Computed values

With vdW-DF2, we obtain for Br<sub>5</sub>ClTa<sub>2</sub>Zn (Cm, #8) (remark: doubtful: it includes the strain energy of another functional's geometry) an E<sub>mix</sub> (ref. Ta<sub>2</sub>ZnBr<sub>6</sub> and Ta<sub>2</sub>ZnCl<sub>6</sub>, both C2/m) of 6.290 meV per atom.
Calculations on an intermetallic CaScPt<sub>2</sub>Ga<sub>2</sub>(11-20) slab (P-3m1, #164) (8.7-Å-thick slab) with HSE12s yield an electronic DOS in a window of about ±0.2 eV centered on the Fermi energy of 0.499 states/eV per atom.
Calculations on an Y<sub>Ca</sub> center in B<sub>2</sub>C<sub>2</sub>Ca (I4/mcm, #140) (sublattice concentration 1/8) with DFT-HSE06 (remark: doubtful: it includes the strain energy of another functional's geometry) yield a substitution energy E<sub>sub</sub> of -0.8 eV.
Calculations on Y6Au4AlGa (I4/mmm) with DFT-HSE06 yield a polycrystalline longitudinal elastic wave velocity v<sub>l</sub> of 3.925 km/s, an aggregate shear-wave velocity V<sub>S</sub> of 2.129 km/s and a θ<sub>D</sub> from elastic constants of 247.8 K.
Calculations on intermetallic In<sub>4</sub>Sc<sub>2</sub>Ag<sub>5</sub>Pd (I4mm, #107) with DFT-PBEsol yield a formation energy per atom of -0.2 eV atom⁻¹.
Calculations on Hf<sub>9</sub>PSe<sub>20</sub>Te<sub>9</sub>Zr<sub>6</sub> (P31m, #157) with HSE06+D3(BJ) yield an electronic DOS in a window of about ±0.4 eV centered on the Fermi energy of 0.090 states/eV per atom.
With OFR2, we obtain for Cd substituting for In (next to 2 Ga and 10 In) in In6Ga (C2/m) (1 in 24) an electronic DOS in a window of about ±0.4 eV centered on the Fermi energy of 0.402 states/eV per atom.
With PET-OMat-S (machine-learned potential), we obtain for a neutral Mg interstitial in KMg4Bi3 (P4/mmm) (32-atom cell, from the pure elements) a formation energy of 0.8 eV.
Calculations on a neutral Vac<sub>Pt</sub> center in intermetallic YRhPt<sub>2</sub> (P4/mmm, #123) (32 atoms/cell) with HISS yield an electronic DOS in a window of about ±0.4 eV centered on the Fermi energy of 0.613 states/eV per atom.
Calculations on SnS<sub>2</sub> (tin sulfide) (R-3m, #166) with DFT-r2SCAN yield a calculated largest energy gap near the Fermi level of 1.705 eV and a calculated energy gap between occupied and unoccupied states of 1.705 eV. When SnS2 (P-3m1) is measured, the band gap is 2.31 eV.
Calculations on a neutral Vac<sub>As</sub> center in AsF<sub>6</sub>NaRb<sub>2</sub> (Fm-3m, #225) (40 atoms/cell) with DFT-PBEsol yield an average outward displacement of the defect's nearest neighbors of 0.233 Å and a largest atomic shift in the host crystal of 0.539 Å.
Calculations on HfPdIn (P31m) with rev-vdW-DF2 yield an electronic DOS in a window of about ±0.4 eV centered on the Fermi energy of 0.469 states/eV per atom.
Calculations on Sn2SiGeS4Se4 (P1) with rev-vdW-DF2 yield a mean atomic volume of 23 Å3/atom.
Calculations on a neutral Rh interstitial in BaRhO6I (P312) (27-atom cell) with DFT-HSE06 yield a calculated largest energy gap near the Fermi level of 1.604 eV, a calculated energy gap between occupied and unoccupied states of 1.604 eV, a total magnetic moment per cell of 1 μB and a largest on-site spin moment of 0.512 μB.
Calculations on the (10-10) surface of HfOsAs (P-62m) (22.5 Å film) with DFT-r2SCAN yield a work function Φ of 3.9 eV.
Calculations on La<sub>5</sub>NO<sub>2</sub>S<sub>4</sub> (C2/m, #12) with DFT-r2SCAN yield an electron effective mass m* of 1.25 mₑ.
Calculations on a neutral Vac<sub>Se</sub> center (site 5 of 8) in S<sub>2</sub>Se<sub>8</sub>Sn<sub>4</sub>Zr (P3m1, #156) (45 atoms/cell) with HSE06+D3(BJ) yield a calculated largest energy gap near the Fermi level of 0.859 eV and a calculated energy gap between occupied and unoccupied states of 0.859 eV.
Calculations on a neutral O vacancy in Cu6BiO8 (Fm-3m) (30-atom cell) with DFT-HSE06 yield an electronic DOS in a window of about ±0.4 eV centered on the Fermi energy of 0.369 states/eV per atom.
Calculations on CoAu3Cu2Sn6 (C2/m) with DFT-r2SCAN yield an electronic DOS in a window of about ±0.4 eV centered on the Fermi energy of 0.383 states/eV per atom.
Calculations on intermetallic RuNi<sub>5</sub>Cu<sub>2</sub> (Immm, #71) with vdW-DF2 yield a net magnetic moment μ of 0.2 μ_B/atom.
With DFT-HSE06, we obtain for a neutral Ni<sub>i</sub> center in intermetallic Sr<sub>2</sub>Pt<sub>4</sub>NiGa<sub>3</sub> (P-4m2, #115) (30 atoms/cell) an electronic DOS in a window of about ±0.4 eV centered on the Fermi energy of 0.365 states/eV per atom.
Calculations on Zr<sub>2</sub>Ni<sub>4</sub>AlSb (zirconium nickel aluminum antimonide) (C2/m, #12) with HISS yield a calculated band gap of 0.0 eV.
With HISS, we obtain for Zn substituting for Cu in AgCuO2 (P63/mmc) (1 in 8) an electronic DOS in a window of about ±0.4 eV centered on the Fermi energy of 0.088 states/eV per atom, a spin polarisation in the vicinity of the Fermi level of -50.75 %, a total magnetic moment per cell of 15 μB and a largest on-site spin moment of 1.124 μB.
Calculations on a Sc<sub>Ba</sub> center (site 2 of 2) in Ba<sub>3</sub>W<sub>2</sub>O<sub>9</sub> (barium tungsten oxide) (R-3m, #166) (sublattice concentration 1/6) with DFT-HSE06 yield a calculated largest energy gap near the Fermi level of 3.233 eV, a calculated energy gap between occupied and unoccupied states of 0.000 eV and a largest on-site spin moment of 0.450 μB.